DFT results

clean Pt(111) surface, reaction Hf(MeCp)2Me2 → Hf(MeCp)2Me* + Me* (Hf(MeCp)2Me2 = dimethylbis(methylcyclopentadienyl)hafnium), slab cell with a surface area of 1.07 nm² by r2SCAN+rVV10 (remark: this method missed its lab check on barriers; a lower, reacted state exists; its electronic state is in doubt) => activation barrier from the adsorbed state 0.31 eV
diamond cubic elemental silicon, Sc_Si center, charge 0, spin 1/2, about Cs symmetry, nucleus: Si with 4 Si at 2.35 to 2.36 Å, 7.17 Å from the atom with the most spin, mean of 2 alike by HSE06 (remark: sensitive to the k-mesh; the isotropic part lacks core polarization) => isotropic part of the ²⁹Si hyperfine tensor -3.51 MHz, anisotropic ²⁹Si hyperfine constant b (A∥ = a + 2b) -1.18 MHz